DFT results

With r2SCAN, we obtain for PbTi2O6 (P-31m) a density of 6.45 g/cm³, an energy above competing phases of 19 meV/atom and a cohesive energy of 5.77 eV/atom.

Calculations on ReTaHf (Imma) with r2SCAN yield a magnetic moment of 0.00 μB/atom.